Calculated properties

Calculations on monoclinic Ni-Al compound NiAl2 (C2/m) ((001) in-plane biaxial strain of -2.25%) with PBEsol yield an average DOS within approximately ±0.2 eV of the Fermi level of 0.330 states/eV per atom, a ΔE vs. the undeformed cell of 10.22 meV/atom and a half-trace of the in-plane stress tensor (compression negative) of -5.598 GPa.
Calculations on trigonal LaLuO3 (lanthanum lutetium oxide) (P3m1) ((0001) in-plane biaxial strain of +1.6%) with PBEsol yield a mean atomic volume of 14 A^3/atom.
Calculations on orthorhombic Tm-Cr-Ga compound TmCr5Ga7 (Imm2) with PBE yield an a-axis length of 5.080 Å, a b-axis lattice constant of 8.711 Å and a c of 8.800 Å.
Calculations on hexagonal copper nickel selenide (Cu2NiSe3) (P-6m2) (external pressure of 4.5 GPa) with HSE06 (remark: doubtful: the run may have ended in a false, metastable or unconverged electronic or spin state) yield a magnetic moment of 0.3 μB/atom.
With PBEsol, we obtain for SnSiO4 (P321) (on the lattice of GeSiO4) a calculated E_gap of 2.3 eV.
Calculations on orthorhombic As2 Ga2 In3 N3 (Imm2) with PBEsol yield a heat of formation of 0.0 eV per atom.
Calculations on hexagonal molybdenum niobium sulfide (MoNbS4) (P-6m2) with r2SCAN (remark: doubtful: it includes the strain energy of another functional's geometry) yield a heat of formation of -1.1 eV per atom.
Calculations on tetragonal gold lithium fluoride (AuLi2F3) (I4/mmm) with PET-MAD-S 1.6 (machine-learned potential) (remark: doubtful: it relaxed to a cell whose proportions differ from the given one's by over 8%; without LO-TO splitting) yield a top zone-centre optical mode of 499 cm⁻¹.